Within r2SCAN+rVV10, an MIM capacitor of t-phase (P42/nmc) ZrO$_2$ (100) with its N-terminated TiN(111) top and bottom electrodes shorted (8 cation planes thick, clamped to the polar phase's lattice, pseudocubic indices, fourfold axis in the plane along the polar phase's long axis, rock-salt TiN strained to fit the film, abrupt single-domain model, planes counted from an interface, mean of both sides) (remark: not checked against measurements; an electrode reconstructed) is found to have a layer-resolved density of states at E$_F$ for cation layer 1 of 0.0089 per eV per cation, a layer-resolved density of states at E$_F$ for cation layer 2 of 7.95e-05 per eV per cation, a layer-resolved density of states at E$_F$ for cation layer 3 of 5.3e-06 per eV per cation and a layer-resolved density of states at E$_F$ for cation layer 4 of 5e-07 per eV per cation. a short-circuited IrO$_2$(100)/ZrO$_2$(001)/IrO$_2$(100) capacitor with a polar Pca2_1 film and O-terminated electrodes (8 cation planes thick, rutile IrO2 strained to fit the film, single domain, polarization counted from cubic fluorite, polarized from bottom to top, with one O moved from the film's outermost layer into the electrode at the bottom interface, one per 80 Å², neutral cell, planes counted from the interface that the polarization points away from) was studied in r2SCAN+rVV10 (remark: not checked against measurements; an electrode reconstructed; the film didn't stay uniform, so its phase and any polarization are only the starting ones), where its layer-resolved density of states at E$_F$ for cation layer 1 equals 0.033 per eV per cation, its layer-resolved density of states at E$_F$ for cation layer 2 equals 0.0021 per eV per cation, its layer-resolved density of states at E$_F$ for cation layer 3 equals 0.00017 per eV per cation, its layer-resolved density of states at E$_F$ for cation layer 4 equals 1.5e-05 per eV per cation, its layer-resolved density of states at E$_F$ for cation layer 5 equals 1.3e-05 per eV per cation and its layer-resolved density of states at E$_F$ for cation layer 6 equals 0.00013 per eV per cation. the short-circuited Pt/o-Hf$_{0.5}$Zr$_{0.5}$O$_2$/Pt heterostructure (polar Pca2_1 phase, all layers (111)-oriented) (6 cation planes thick, ordered alloy, fcc Pt strained to fit the film, abrupt single-domain model, polarization counted from cubic fluorite, with 1 O removed for each outermost cation at its top interface, polarized toward the top interface, planes counted from the interface that the polarization points away from) was studied in r2SCAN+rVV10 (remark: not checked against measurements; an electrode reconstructed; the film became polar in the plane at an interface), where its layer-resolved density of states at E$_F$ for cation layer 1 equals 0.033 per eV per cation, its layer-resolved density of states at E$_F$ for cation layer 2 equals 0.0020 per eV per cation, its layer-resolved density of states at E$_F$ for cation layer 3 equals 0.00013 per eV per cation, its layer-resolved density of states at E$_F$ for cation layer 4 equals 0.00028 per eV per cation, its layer-resolved density of states at E$_F$ for cation layer 5 equals 0.0068 per eV per cation and its layer-resolved density of states at E$_F$ for cation layer 6 equals 0.12 per eV per cation.